Compound  Symmetry  System  Method  Electron affinity [eV]  experiment
cubic hafnium dioxide (331) surface  Fm3̄m  outermost layer O, subsurface Hf, from the bulk band edges  HSE  1.36  HfO2 (phase not stated): electron affinity 2.5 eV
layered perovskite TiLaNaO₄ (102) surface  -  outermost layer Na, subsurface O, from the bulk band edges  HSE  1.86  -
tetragonal SnHgRb₂Te₄ (110) surface  I4̄2m  outermost layer half a plane of Rb, subsurface Te, from the bulk band edges  HSE  2.43  -
trigonal ZnCdTe₂ (101̄2) surface  P3m1  outermost layer half a plane of Te, subsurface Cd, from the bulk band edges  r2SCAN+rVV10  4.36  -